First-principles data

DFT (r2SCAN) gives intermetallic Ba2Rh3Pb (P63/mmc) a volume per atom of 22.7 Å³/atom.